Q: What does HISS give for Co$_{4}$ZnGa$_{3}$ (11-20) in #166 (film 6.0 angstroms in thickness)?
A: The calculated band gap is 0.00 eV.

Q: What does hybrid DFT (HSE06) give for Ca$_{4}$ZnO$_{5}$ (110) in #79 (film 10.4 angstroms in thickness)?
A: The calculated band gap is 3.37 eV.

Q: What does hybrid DFT (HSE06) give for CdHg$_{2}$Zn$_{2}$Te$_{5}$ (010) in #160 (film 6.7 angstroms in thickness)?
A: The calculated band gap is 1.92 eV.

Q: What does HSE12 give for Fe$_{2}$GeO$_{5}$ (001) in #63 (film 14.2 angstroms in thickness)?
A: The calculated band gap is 2.59 eV.

Q: What does hybrid DFT (HSE06) give for the (100) surface of GdScGe in I4/mmm (6.3 Å film)?
A: The calculated band gap is 0.00 eV.

Q: What does DFT (r2SCAN) give for BeTl$_{2}$SiTe$_{4}$ (100) in #121 (film 12.5 angstroms in thickness)?
A: The calculated band gap is 0.75 eV.

Task: estimate the DFT-PBEsol result for GaAl$_{3}$As$_{2}$Sb$_{2}$ (11-20) in #156 (film 8.3 angstroms in thickness).
Answer: calculated band gap 1.27 eV

Q: What does MS-PBEl give for the (110) surface of TiW4 in I4/m (14.9 Å film)?
A: The calculated band gap is 0.00 eV.